Computed values

α-cristobalite SiO2(101) with 4.9 single silanols per nm², etch step (*O)3SiF + HCl(g) + H2O(g) → (*O)2SiClF + *OH + H2O(g) (HCl breaking the Si-O back bond, with H2O as the proton's relay), 1.63 nm² cell
functional: HSE06-D3(BJ)//r²SCAN+rVV10 with a ωB97M-V cluster correction
remark: not checked against measurements; a better way to the gas may need less
desorption energy of the gaseous product: 0.56 eV

stepped Si(001)-2x1:Cl surface, SB steps, rebonded edge structure, reaction PH3(g) + Cl* → PH2* + HCl(g) (exchange with a surface group; the two bonds swap partners) at a surface Si atom that is rebonded to a step, lateral cell area of 4.73 nm²
functional: HSE06-D3(BJ)//r²SCAN+rVV10
remark: not checked against measurements; includes a rearrangement after desorption
desorption energy of the gaseous product: -0.06 eV